DFT results

Within r²SCAN, the (0001) surface plane of W$_2$Be$_2$C$_3$ in P6$_3$/mmc, #194 is found to have a γ$_{surf}$ of 1.45 J/m². The (001) surface of LuMg(NO3)5 in P1 was studied in r²SCAN (remark: may be polar), where its γ$_{surf}$ equals 0.27 J/m². Within r2SCAN+rVV10, the (110) surface of Mg2(CH2O2N)(BO3) in Ama2 is found to have a γ$_{surf}$ of 0.63 J/m². Within r²SCAN, the (001) surface plane of NbPO$_5$ in C2/c, #15 is found to have a γ$_{surf}$ of 0.53 J/m². The (0001) surface plane of BiSbSe$_3$ in R3m, #160 was studied in r2SCAN+rVV10, where its γ$_{surf}$ equals 0.16 J/m². Within r2SCAN+U, the (001) surface plane of LiCr$_2$Re$_2$F$_{15}$ in C2/c, #15 is found to have a γ$_{surf}$ of 0.57 J/m². The (11-26) surface of Ba2Sb2Te3 in R-3m was studied in r2SCAN+rVV10 (remark: perhaps lowered by a distortion), where its γ$_{surf}$ equals 0.46 J/m². Within r²SCAN, the (110) surface of Ag2NbSbO6 in C2/m is found to have a γ$_{surf}$ of 0.74 J/m². The (110) surface plane of Cs$_3$SI in P4/nmm, #129 was studied in r²SCAN (remark: perhaps lowered by a distortion), where its γ$_{surf}$ equals 0.10 J/m². The (310) surface of Sr2Hf2S7 in C2/m was studied in r2SCAN+rVV10, where its γ$_{surf}$ equals 0.41 J/m². The (331) surface plane of Ti$_3$Mn$_3$N in Fd$\bar{3}$m, #227 was studied in r²SCAN, where its γ$_{surf}$ equals 2.27 J/m². The (20-23) surface of Mn2GeC in P63/mmc was studied in r²SCAN, where its γ$_{surf}$ equals 1.45 J/m². Within r²SCAN, the (10$\bar{1}$2) surface plane of Ta$_2$B$_2$C in P$\bar{6}$m2, #187 is found to have a γ$_{surf}$ of 3.28 J/m². Within PBEsol, the (11-22) surface of NbWFe4 in P63mc is found to have a γ$_{surf}$ of 3.35 J/m². The (210) surface plane of TiW$_2$Co in Fm$\bar{3}$m, #225 was studied in PBEsol, where its γ$_{surf}$ equals 2.81 J/m². Within r²SCAN, the (20$\bar{1}$) surface plane of Cs$_4$Fe$_2$Mo$_2$O$_{11}$ in P2$_1$/m, #11 (remark: may be polar) is found to have a γ$_{surf}$ of 0.22 J/m². The (100) surface plane of TaWNi$_6$ in Pmm2, #25 (non-spin-polarized) was studied in r²SCAN, where its γ$_{surf}$ equals 2.58 J/m². The (123) surface of CaLu2(NO3)8 in I-4 was studied in r²SCAN (remark: perhaps lowered by a distortion), where its γ$_{surf}$ equals 0.14 J/m². The (121) surface plane of Mn$_2$FeO$_3$ in Ibam, #72 was studied in r²SCAN, where its γ$_{surf}$ equals 0.86 J/m². Within r²SCAN, the (001) surface plane of BaNdV$_2$O$_6$ in P4/mmm, #123 (remark: perhaps lowered by a distortion) is found to have a γ$_{surf}$ of 1.48 J/m². Within r2SCAN+U, the (100) surface of Ni2SiO4 in Fd-3m (remark: may be polar) is found to have a γ$_{surf}$ of 2.41 J/m². The (102) surface of chalcopyrite ZnSnAs2 in I-42d was studied in r2SCAN+rVV10, where its γ$_{surf}$ equals 0.83 J/m². The (011) surface plane of LiBe$_4$P$_3$ in Cm, #8 was studied in r²SCAN, where its γ$_{surf}$ equals 0.57 J/m². The (11$\bar{1}$) surface plane of Ca$_2$CoPd$_2$Si in C2/m, #12 (non-spin-polarized) was studied in PBEsol, where its γ$_{surf}$ equals 1.22 J/m². The (20$\bar{2}$1) surface plane of LaPtIn in P$\bar{6}$2m, #189 was studied in r²SCAN, where its γ$_{surf}$ equals 1.03 J/m². The (131) surface plane of Ca$_5$P$_3$ in C2/m, #12 was studied in r2SCAN+rVV10, where its γ$_{surf}$ equals 0.91 J/m². The (01-18) surface of ZrTi3CrMn3Fe4 in R3m was studied in r²SCAN, where its γ$_{surf}$ equals 2.41 J/m². Within r2SCAN+rVV10, the (210) surface plane of Rb$_2$HfTeO$_6$ in Fm$\bar{3}$m, #225 is found to have a γ$_{surf}$ of 1.35 J/m². Within r2SCAN+rVV10, the (001) surface plane of VSI in P2$_1$/m, #11 is found to have a γ$_{surf}$ of 0.13 J/m². Within r²SCAN, the (221) surface plane of LuFe$_4$As$_2$ in P4$_2$/mnm, #136 is found to have a γ$_{surf}$ of 1.34 J/m². The (010) surface plane of Y$_2$SbTe$_2$ in Ibam, #72 was studied in r²SCAN, where its γ$_{surf}$ equals 0.45 J/m². The (0001) surface plane of Sc$_2$CF$_2$ in P$\bar{3}$m1, #164 was studied in r2SCAN+rVV10, where its γ$_{surf}$ equals 0.25 J/m².